Q: What does DFT-r2SCAN give for NbRh3Ga2 (P4/mmm)?
A: The magnetic moment per atom is 0.00 μB per atom.

Q: What does r²SCAN+rVV10 give for Na6Ba2SrTe6 (R-3)?
A: The Wulff-shape surface energy Σγ_hkl A_hkl/ΣA_hkl is 0.32 J/m^2, the fraction of the Wulff shape covered by the predominant {hkl} family is 76 %, the flatness of the Wulff construction is 1.27, the equilibrium crystal shape (ECS) elongation is 1, the degree of sphericity of the equilibrium crystal habit is 0.84 and the formation energy of a 5 nm nanoparticle is -1.385 eV per atom.

Task: estimate the r²SCAN+rVV10 result for Cs6TlPb5Br18 (P-1).
Answer: formation energy -1.44 eV per atom

Q: What does DFT-r2SCAN give for Ir2PtSn3 (P6_3/mcm)?
A: The magnetic moment per atom is 0.00 μB per atom.

Task: estimate the DFT-r2SCAN result for Y2TiN2Se2 (I4_1/acd) (face: (0 0 1)).
Answer: {001} Wulff area fraction 75 %

Q: What does DFT-HSE06 give for Li4CaMg2Ge2N6 (P-1)?
A: The computed E_g (direct) is 3.48 eV and the computed band gap including spin-orbit coupling is 3.48 eV.

Task: estimate the DFT-r2SCAN result for Cu3Au-type TiPt3.
Answer: magnetic moment per atom 0.00 μB per atom

Task: estimate the r²SCAN+rVV10 result for Cs2LiAlAsP (Pbam).
Answer: formation energy -0.79 eV per atom